1. FeIr3Ni2Si3 (P3m1): MACE-MPA-0 (machine-learned potential) enthalpy of formation -0.24 eV atom⁻¹
2. Nb<sub>2</sub>HfMoS<sub>4</sub>Se<sub>4</sub>, two-dimensional crystal: SCAN (remark: doubtful) conduction band minimum below the vacuum level 5.70 eV
3. Ni<sub>4</sub>GeSi<sub>3</sub> (R3), (0001) biaxial strain, ε = +1%: DFT-PBE cell length a 6.503 Å, c-axis lattice parameter 7.931 Å, calculated density 6.718 g cm⁻³, mean NN distance 2.393 Å, shortest Ge–X distance (X in the first shell) 2.434 Å, first-shell Ge bond distance (max.) 2.517 Å
4. Mg<sub>3</sub>Se<sub>2</sub>Te (P3m1), (0001) biaxial strain, ε = +0.75%: DFT-PBEsol strain-induced change in total energy 0.554 meV atom⁻¹, average in-plane stress (tensile positive) 0.484 GPa